CoPt2Ni (Pmmm), (110) surface, 4.4 Å film | DFT-r2SCAN | density of states within about 0.2 eV of the Fermi level: 1.047 states/eV per atom | spin polarisation near the Fermi level: -60.20 % | largest spin moment on one atom: 2.255 μB
InTe (Fm-3m) | DFT-PBEsol | density of states within about 0.2 eV of the Fermi level: 0.498 states/eV per atom | mean Fermi velocity: 9.387 10⁵ m/s
Ag₃Sb(100) slab (Pmmn), film 7.2 angstroms in thickness | DFT-PBEsol | density of states within about 0.2 eV of the Fermi level: 0.372 states/eV per atom
TiNbO₄(010) slab (Cmmm), film 13.7 angstroms in thickness | DFT-PBE | density of states within about 0.2 eV of the Fermi level: 0.589 states/eV per atom
ordered W₀.₅Mo₀.₅(010) slab (Imma), film 4.4 angstroms in thickness | DFT-PBEsol | density of states within about 0.2 eV of the Fermi level: 1.017 states/eV per atom
K(110) slab (Im-3m), film 18.7 angstroms in thickness | DFT-r2SCAN | density of states within about 0.2 eV of the Fermi level: 0.827 states/eV per atom
hcp Tb (P63/mmc) | DFT-PBEsol (remark: not the ground state; doubtful: the run may have ended in a false, metastable or unconverged electronic or spin state) | density of states within about 0.2 eV of the Fermi level: 4.618 states/eV per atom | spin polarisation near the Fermi level: -74.07 % | largest spin moment on one atom: 7.054 μB [experimental value: ordered moment 9.5 μB (hcp, for Tb, neutron diffraction)]
PdNiSi₂(010) slab (Pmc2₁), film 11.9 angstroms in thickness | DFT-r2SCAN | density of states within about 0.2 eV of the Fermi level: 0.432 states/eV per atom
δ-WN(11-20) slab, film 9.9 angstroms in thickness | DFT-r2SCAN | density of states within about 0.2 eV of the Fermi level: 0.397 states/eV per atom
AgCd, (11-20) film, about 8 Å thick | DFT-PBE (remark: doubtful) | density of states within about 0.2 eV of the Fermi level: 0.430 states/eV per atom
LuLa(11-20) slab (P-6m2), film 7.1 angstroms in thickness | DFT-PBEsol (remark: doubtful) | density of states within about 0.2 eV of the Fermi level: 1.467 states/eV per atom
ZrTe2 (P-3m1), sheet, 2 layers | PBE+D3(BJ) | density of states within about 0.2 eV of the Fermi level: 0.320 states/eV per atom